Simulation summary

ZnCuRuMg (Pmmm)
functional: r2SCAN
density of electronic states g(E) within roughly 0.2 eV on either side of the Fermi level: 0.404 states/eV per atom
mean Fermi velocity ⟨vF⟩: 4.596 10⁵ m/s

CuZn2La2 (C2/m)
functional: PBEsol+SOC
density of electronic states g(E) within roughly 0.2 eV on either side of the Fermi level: 0.800 states/eV per atom

Bi2GaIn (I-42d), biaxially strained by +3.6% in the (001) plane, cell otherwise fixed
functional: PBEsol
density of electronic states g(E) within roughly 0.2 eV on either side of the Fermi level: 0.115 states/eV per atom
strain-induced change in total energy: 21.23 meV/atom
mean in-plane normal stress in the tension-positive convention: 2.644 GPa

Ni2MoZrSi4 (P4mm)
functional: HSE06
density of electronic states g(E) within roughly 0.2 eV on either side of the Fermi level: 0.360 states/eV per atom

Cu8W (I4/mmm), in the WNi8 lattice
functional: r2SCAN+rVV10
density of electronic states g(E) within roughly 0.2 eV on either side of the Fermi level: 0.539 states/eV per atom

Ba2PdNiSb2 (P-6m2)
functional: HSE06
density of electronic states g(E) within roughly 0.2 eV on either side of the Fermi level: 0.559 states/eV per atom
spin polarization near the Fermi level: -38.64 %
maximum local spin moment: 0.200 μ_B

Ti4Ag (R-3m), in the AgAl4 lattice
functional: r2SCAN
density of electronic states g(E) within roughly 0.2 eV on either side of the Fermi level: 1.163 states/eV per atom

Al2PtCo3Ir2 (Pmmm)
functional: HSE06
density of electronic states g(E) within roughly 0.2 eV on either side of the Fermi level: 0.253 states/eV per atom
spin polarization near the Fermi level: -25.54 %
maximum local spin moment: 2.148 μ_B

Pd2HfMg (Cmmm)
functional: PBEsol
density of electronic states g(E) within roughly 0.2 eV on either side of the Fermi level: 0.513 states/eV per atom

PbY2Si (Amm2), in the Y2SiGe lattice
functional: PBEsol
density of electronic states g(E) within roughly 0.2 eV on either side of the Fermi level: 0.451 states/eV per atom
mean Fermi velocity ⟨vF⟩: 4.858 10⁵ m/s
Voigt–Reuss–Hill shear modulus: 61.81 GPa
Young's modulus (Voigt–Reuss–Hill average): 160.4 GPa
ν (Hill average): 0.298
longitudinal sound speed in the polycrystalline material: 5.188 km/s

V2CO (P63/mmc), shear strain of +3.6% between the [0001] and [1-100] directions
functional: WC
density of electronic states g(E) within roughly 0.2 eV on either side of the Fermi level: 0.613 states/eV per atom

In2Cu3Pd2 (C2/m)
functional: r2SCAN
density of electronic states g(E) within roughly 0.2 eV on either side of the Fermi level: 0.286 states/eV per atom
Voigt–Reuss–Hill shear modulus: 29.06 GPa
Young's modulus (Voigt–Reuss–Hill average): 81.27 GPa
ν (Hill average): 0.398
longitudinal sound speed in the polycrystalline material: 4.159 km/s
polycrystalline transverse sound velocity: 1.710 km/s

Al6Ag2NiIr (Amm2)
functional: HISS
density of electronic states g(E) within roughly 0.2 eV on either side of the Fermi level: 0.182 states/eV per atom

Al3Co4Ti (I4/mmm), under an applied pressure of 9 GPa
functional: GAM
density of electronic states g(E) within roughly 0.2 eV on either side of the Fermi level: 0.556 states/eV per atom
spin polarization near the Fermi level: 61.79 %
maximum local spin moment: 0.393 μ_B

Cu2Hf (I4/mmm)
functional: rVV10
density of electronic states g(E) within roughly 0.2 eV on either side of the Fermi level: 0.477 states/eV per atom
mean Fermi velocity ⟨vF⟩: 2.659 10⁵ m/s

La2PtAs2 (P63/mmc), +1.5% biaxial strain in the (0001) plane
functional: r2SCAN
density of electronic states g(E) within roughly 0.2 eV on either side of the Fermi level: 0.096 states/eV per atom
strain-induced change in total energy: 6.626 meV/atom
mean in-plane normal stress in the tension-positive convention: 2.816 GPa